We ran DFT-LDA on a Cr_{Mg} center in zincblende MgSe (F4̄3m) (12.5% Cr doping) and found that its calculated electronic gap between occupied and empty levels is 0.000 eV. When a Re_{Si} center in alpha-quartz SiO₂ (substitution level 1/9) is calculated with TPSS, the calculated electronic gap between occupied and empty levels is 1.002 eV. When a Fe_{Se} center in SrSeO₃ (Pnma) (substitution level 1/8) is calculated with GGA-PBEsol, the calculated electronic gap between occupied and empty levels is 0.516 eV. When a neutral S vacancy (site 5 of 10) in Nb3S5 (P1) (32-atom cell) is calculated with HSE, the calculated electronic gap between occupied and empty levels is 0.168 eV. When a Se_{Cu} center in Cu₂HgSnS₄ (I4̄2m) (substitution level 1/8) is calculated with optB88-vdW, the calculated electronic gap between occupied and empty levels is 0.000 eV. When an I_{Te} center (site 1 of 3) in In₈Te₃Se₄S (Pm) (substitution level 1/6) is calculated with rVV10, the calculated electronic gap between occupied and empty levels is 0.000 eV. We ran mBEEF on an As_{Si} center (site 5 of 7) in Si₁₁C (Pmm2) (substitution level 1/44) and found that its calculated electronic gap between occupied and empty levels is 0.000 eV. When a C_{S} center in TiS₂ (I4₁/amd) (substitution level 1/16) is calculated with GGA-PBEsol, the calculated electronic gap between occupied and empty levels is 0.000 eV. We ran HSE on Ge substituting for Bi (site 3 of 4) in Bi4Ta2O11 (P-1) (1 in 8) and found that its calculated electronic gap between occupied and empty levels is 2.005 eV, its cell spin magnetic moment is 1 μB and its highest spin magnetic moment among all atomic sites is 0.193 μB. We ran r²SCAN on Li substituting for Zn (site 1 of 4) in Cd4Zn4S7Te (Pm) (1 in 8) and found that its calculated electronic gap between occupied and empty levels is 0.000 eV. We ran HSE on an Asᵢ⁰ center in La₆P₃As₂Bi (P1̄) (36-atom host supercell) and found that its calculated electronic gap between occupied and empty levels is 0.000 eV. When Sb substituting for S in beta-GaS (P63/mmc) (1 in 16) is calculated with HSE06+D3(BJ), the calculated electronic gap between occupied and empty levels is 0.000 eV. We ran HSE on an O_{N} center (site 3 of 7) in Sc₄In₃N₇ (Imm2) (substitution level 1/14) and found that its calculated electronic gap between occupied and empty levels is 0.000 eV. We ran GGA-PBEsol on a Pb_{In} center (site 3 of 5) in In₅P₂Sb₃ (Cm) (substitution level 1/15) and found that its calculated electronic gap between occupied and empty levels is 0.000 eV. When a P_{O} center (site 1 of 2) in La₂PbTiO₆ (R3) (substitution level 1/24) is calculated with HISS, the calculated electronic gap between occupied and empty levels is 1.920 eV, the cell spin magnetic moment is 1 μB and the highest spin magnetic moment among all atomic sites is 0.353 μB. When a neutral Ga-on-Sb antisite (site 2 of 2) in Ga3PSb2 (R3) (24-atom cell) is calculated with GGA-PBEsol, the calculated electronic gap between occupied and empty levels is 0.000 eV. When a Sn_{Bi} center in Ba₂ZnBi₂ (C2/c) (substitution level 1/12) is calculated with DFT-LDA, the calculated electronic gap between occupied and empty levels is 0.000 eV. We ran r²SCAN on a V_{Bi}⁰ center (site 2 of 3) in Ba₅Bi₃O (Fmmm) (36-atom host supercell) (remark: doubtful: a missing or small moment may come from starting with too little spin, or none) and found that its calculated electronic gap between occupied and empty levels is 0.000 eV. We ran HSE on a C_{N} center (site 4 of 4) in Ta₇NbN₈ (C2) (substitution level 1/24) and found that its calculated electronic gap between occupied and empty levels is 0.000 eV. When a Ge_{In} center (next to 4 As) in In₄As₃Sb (Pmm2) (substitution level 1/16) is calculated with HSE, the calculated electronic gap between occupied and empty levels is 0.000 eV. When a neutral Sn vacancy (site 3 of 3) in Sn3Ge12Si (P3m1) (48-atom cell) is calculated with r²SCAN, the calculated electronic gap between occupied and empty levels is 0.000 eV. We ran vdW-DF-cx on a V_{Se}⁰ center (site 9 of 9) in Hf₄SnSe₉Te (Cm) (30-atom host supercell) and found that its calculated electronic gap between occupied and empty levels is 0.029 eV. We ran GAM on a Fe_{Mg} center in Mg₂AgAlS₄ (I4̄2m) (substitution level 1/16) and found that its calculated electronic gap between occupied and empty levels is 0.150 eV. We ran GGA-PBEsol on a neutral Te vacancy (next to 3 Cd and 1 Hg) in CdHgSTe (R3m) (32-atom cell) and found that its calculated electronic gap between occupied and empty levels is 0.000 eV.